Calculated properties

| Formula | Symmetry | Functional | E$_{form}$ [eV per atom] |
|---|---|---|---|
| GdTh$_2$Si$_6$ | P6/mmm | r²SCAN | -0.6 |
| Y2C electride | R-3m | r2SCAN+rVV10 | -0.4 |